Computed values

formula; symmetry; functional; bulk modulus [GPa]
LiCuZnSnS2Se2; P1; MACE-MPA-0 (machine-learned potential); 45
rhombohedral Zr2VW; R-3m; DFT (r2SCAN); 138
orthorhombic WMoIrPt; Pmmm; DFT (PBEsol); 338
Ru2CuZn; P4mm; hybrid DFT (HSE06); 193